Calculated properties

low-density amorphous InGaZnO₄ (5.24 g/cm³), H atom (neighbours Ga at 1.72 Å (which has 4 O), Zn at 1.74 Å (3 O); nearest O at 2.48 and 2.61 Å) at an O vacancy holding one H (charge 0; as H on metal; the missing O was bonded to 2 Ga and 1 Zn; nearest metals Ga at 1.7 Å, Zn at 2.0 Å, Ga at 2.3 Å, Zn at 3.0 Å and Zn at 3.4 Å) / r²SCAN (remark: not checked against measurements; a learned potential made the glass; it may ionize in a larger cell; this form is never the stable one in HSE06) / one-third of the trace of the ¹H hyperfine tensor 10.9 MHz / weakest principal hyperfine coupling to the hydrogen-1 nucleus 9.8 MHz / ¹H HFCC (intermediate-magnitude principal component) 10.1 MHz / largest-magnitude principal value of the ¹H hyperfine tensor 12.8 MHz